crystal & space group & system & method & calculated band gap [eV] & expt. \\
\hline
ZnMgO$_2$ & I4$_1$/amd & -0.75% (001) biaxial strain & GW (G0W0 from r²SCAN) & 4.1 & Mg0.5Zn0.5O (alloy): band gap 4.5 eV (film, metastable solid solution) \\
Cu$_3$PtRh$_2$ & Amm2 & shear strain of +6.75% between the [100] and [010] directions & SOGGA11 & 0.0 & - \\